First-principles data

orthorhombic MgZn₂S₃ (Imm2) by HSE06@PBE -> calculated band gap 3.7 eV
PbSn3O8 (Cmmm) by HSE06 -> calculated band gap 1.8 eV
HfZrCl8 (P2) by HSE06@PBE -> calculated band gap 5.2 eV
tetragonal MgNd₂Cu₂ (P4/mbm), -2.4% biaxial strain in the (001) plane by PBEsol -> calculated band gap 0.0 eV